First-principles data

PBEsol predicts that Sb_Ti in TiGeO4 (#13) (1 in 4) has an a of 4.474 Å, a b of 5.432 Å, a lattice parameter c of 4.908 Å, a mean distance between the dopant and its 6 nearest neighbours of 1.995 Å and a change in average atomic volume of 2.441 %. HSE06 predicts that a neutral Pt vacancy (site 3 of 6) in Ir2Pt6GeSi7 (Pm) (32-atom cell) has an electronic density of states near the Fermi level (within about 0.4 eV) of 0.146 states/eV per atom. MACE-MPA-0 (machine-learned potential) gives Ti5Mo (#2) a V/N of 16.7 Å3/atom. r2SCAN gives Hf7CrZn4N4 (Cm) a ΔHf of -0.93 eV atom⁻¹. PBEsol gives KFeAgF6 (#5) a largest atomic spin magnetic moment of 3.511 μB. PBEsol predicts that Sb substituting for Zn in ZnGeH6 (R-3) (1 in 4) has an electronic density of states near the Fermi level (within about 0.4 eV) of 0.130 states/eV per atom. r2SCAN gives Zr2FeSi2 (#12) an a of 9.867 Å, a b of 3.902 Å, a lattice parameter c of 9.465 Å, a mass density of 6.115 g/cc, a mean nearest-neighbour distance of 2.460 Å and a β (conventional cell) of 118.6 deg. MS-B86bl gives a neutral Ag-on-Pt antisite in Mo9Pt2Ag (P2/m) (24-atom cell) an electronic density of states near the Fermi level (within about 0.4 eV) of 0.729 states/eV per atom. r2SCAN gives RuNiAl (#63) an electronic density of states near the Fermi level (within about 0.2 eV) of 0.868 states/eV per atom. sX-LDA predicts that PbSn2S3(11-20) (#164) (8.2 Å film) has a calculated E_gap of 1.13 eV. PBEsol gives La4RuCu2Au (#25) a V/N of 24.4 Å3/atom. r²SCAN+SOC gives Y3Sc3AsS5 (#8) a ΔHf of -2.13 eV atom⁻¹. HSE06 gives HfIrCoIn(110) (#216) (4.5 Å film) a calculated E_gap of 0.00 eV. OFR2 predicts that Zn substituting for Pd (11-fold site) in NbPd5Al (P4/mmm) (1 in 20) has an electronic density of states near the Fermi level (within about 0.4 eV) of 0.705 states/eV per atom. PBEsol predicts that the (100) surface of In2Ga3Sb5 (I-4m2) (8.9 Å film) has a γ_surf of 0.49 J/m2. PBEsol+D3(BJ) gives Va_S^0 (site 2 of 3) in Ca6S5 (#12) (33-atom cell, S-rich) (remark: doubtful: it includes the strain energy of another functional's geometry) a ΔEf of 5.57 eV. HSE06 gives NaAgCdSe2(11-20) (#156) (8.7 Å film) an ionization potential of 5.57 eV. HSE06 gives a sheet of FeCoTe4 (#10) (2 layers) a net magnetic moment μ of 0.33 μB/atom. PBEsol gives Te_S (site 2 of 2) in a sheet of ZrS2I2 (1 in 12) an energy of substitution of 0.80 eV. HSE06 predicts that Sc3SiSe2(100) (#71) (7.6 Å film) has a calculated E_gap of 0.00 eV. r2SCAN predicts that LaYGeSe (#160) has a ΔHf of -1.65 eV atom⁻¹. PBEsol gives Er_Sc in ScAl4N5 (#119) (1 in 5) a cell spin magnetic moment of 3 μB and a largest atomic spin magnetic moment of 2.851 μB. DD-r²SCANH predicts that monoclinic HfO2 (P21/c) has a calculated widest band gap in the vicinity of the Fermi level of 6.541 eV and a calculated energy gap between occupied and unoccupied states of 6.541 eV. Measurements on it find a band gap of 5.7 eV (monoclinic). r2SCAN predicts that BaRhPd2Ga4(11-20) (#166) (4.2 Å film) has a mean nearest-neighbour distance of 2.627 Å, a distance between the top and bottom atomic planes of the slab of 2.422 Å and a shortest interatomic distance of 2.499 Å. HSE06 gives Li2CuPS4 (#39) a mass density of 2.619 g/cc, a mean nearest-neighbour distance of 2.177 Å, an a of 7.819 Å, a b of 7.767 Å, a lattice parameter c of 9.881 Å and a mean interatomic distance between lithium and its 4 nearest neighbouring atoms of 2.454 Å. HSE06 predicts that Co3Se4O10Cl2 (C2/m) has a calculated widest band gap in the vicinity of the Fermi level of 3.913 eV, a calculated energy gap between occupied and unoccupied states of 3.913 eV and a largest atomic spin magnetic moment of 2.728 μB. LDA (VWN) gives Si_Ga (3-fold site) in SrGa6 (#123) (1 in 24) an electronic density of states near the Fermi level (within about 0.4 eV) of 0.299 states/eV per atom. r2SCAN gives a neutral Sb-on-P antisite in La2Pt2SbP (P3m1) (24-atom cell) an electronic density of states near the Fermi level (within about 0.4 eV) of 0.342 states/eV per atom. SevenNet-0 (machine-learned potential) predicts that ScPO3 (#160) has a bulk elastic modulus of 63 GPa. PBEsol+DMFT gives CrAl3 (#139) a long-time d-shell moment in the paramagnet (maximum over sites) of 1.679 μB and a maximum instantaneous local moment of a d shell of 2.498 μB. MEAM (force field) gives Pd8Al(001) (#139) (5.8 Å film) a γ_surf of 1.75 J/m2. r2SCAN gives FeB-type LaSi(001) (12.0 Å film) an electronic density of states near the Fermi level (within about 0.2 eV) of 0.826 states/eV per atom.